Calculated properties

r2SCAN predicts that a random mixed crystal of (W<sub>0.25</sub>Ni<sub>0.75</sub>)<sub>2</sub>B (I4/mcm) has a ΔE<sub>mix</sub> of 121.0 meV atom⁻¹, a regular-solution interaction parameter of 0.968 eV per shared site, a density of 10.95 g cm⁻³ and a relative volume of mixing ΔV<sub>mix</sub>/V<sub>Vegard</sub> of 2.9 %.
r2SCAN predicts that Sc<sub>2</sub>HfAl (P4/mmm) has a heat of formation of -0.2 eV per atom.
r2SCAN predicts that the (10-12) surface of RbPbIO6 (P6322) (ending in O over O, from the bulk band edges) has a CBM depth below vacuum of 5.2 eV.
r²SCAN+rVV10 with HSE06 band edges predicts that a S-site vacancy in BiIn<sub>2</sub>GaS<sub>6</sub> (P2<sub>1</sub>/m) (site 2e at 0.01 0.25 0.78, in the growth that favours it most) (remark: further charges may be stable) has a formation energy in the +2 charge state with the Fermi level at the valence band maximum of -1.57 eV, a formation energy in the +1 charge state with the Fermi level at the valence band maximum of 0.05 eV, a formation energy in the 0 charge state with the Fermi level at the valence band maximum of 1.29 eV, a formation energy in the -1 charge state with the Fermi level at the valence band maximum of 3.46 eV and a formation energy in the -2 charge state with the Fermi level at the valence band maximum of 5.53 eV.
r²SCAN with HSE06 band edges gives an O interstitial in B-type scandium sesquioxide (C2/m) a zero-phonon line (ZPL) for hole capture at q = -1 of 2.73 eV and a lattice relaxation energy for hole capture by the -1 charge state of 2.43 eV.
r²SCAN+rVV10 predicts that C<sub>14</sub>H<sub>6</sub>Ag<sub>2</sub>N<sub>2</sub>NiO<sub>10</sub> (P-1) has a total magnetic moment per atom of 0.0 μB per atom.
HSE06 gives a complex of Zr-site Al and Hf-site Al in hafnium zirconate (HfZrO<sub>4</sub>) (Pc) (an ordered alloy) (remark: the host may rearrange around Al_Hf–Al_Zr(0)) a trap level E<sub>t</sub> − E<sub>v</sub> (0/2-) of 1.50 eV and a trap depth E<sub>c</sub> − E<sub>t</sub> (0/2-) of 4.08 eV.
r2SCAN predicts that a (0001)-oriented Mg<sub>3</sub>Ta<sub>6</sub>O<sub>11</sub> surface (P-3m1) (Mg termination above 3 O) has a work function φ of 3.1 eV.
r²SCAN with HSE06 band edges gives H at an interstitial site in SrZnAsF (P4/nmm) a trap level E<sub>t</sub> − E<sub>v</sub> (+/-) of 1.02 eV and a trap depth E<sub>c</sub> − E<sub>t</sub> (+/-) of 0.48 eV.
r2SCAN gives the (001) surface of Ba3Gd2O7 (I4/mmm) (ending in O over Ba) a work function φ of 4.1 eV.
r²SCAN with HSE06 band edges predicts that O-site N in SnTe<sub>3</sub>O<sub>8</sub> (Ia-3) (site 16c at 0.17 0.17 0.17, in the growth that favours it most) has a midgap formation energy of 2.97 eV.
HSE06 gives Sb migration by the interstitial mechanism in In2O3 (Ia-3) (bixbyite, charge +3) (remark: In r2SCAN a form with the displaced host atom further from the guest, or the host further rearranged, lies up to 0.4 eV below the lowest compact form) a migration barrier for 3D diffusion of 1.27 eV.
HSE06 gives a (10-2)-oriented CaWF<sub>5</sub> surface (C2/c) (F termination above CaWF<sub>3</sub>, from the bulk band edges) an ionization energy of 4.7 eV.
r²SCAN+rVV10 gives the (0001) surface of Sr5Bi3 (P63/mcm) (ending in 2 Sr over Sr3Bi3) a work function φ of 2.7 eV.
r2SCAN gives the (131) surface of Ca3Ir2C (C2/c) (ending in Ca3IrC over Ir) a work function φ of 3.0 eV.
r²SCAN+rVV10 gives a (001)-oriented surface of strontium dibromide (SrBr<sub>2</sub>) (Pnma) (half a layer of Br termination above Sr, half a layer of Br and 2 Br) an E<sub>surf</sub> of 0.3 J/m².